Formula	Symmetry	Functional	Lowest optical phonon frequency at Γ (imaginary shown as negative) [cm^-1]	Phonon-limited in-plane resistivity ρ$_{ab}$ at 300 K [μΩ·cm]	ρ$_c$ (phonon-limited, 300 K) [μΩ·cm]	Electron-phonon coupling constant λ	Electron mean free path at 300 K [nm]
NbTaN2	P-3m1	PBEsol	180.0	15.69	20.12	0.315	10.80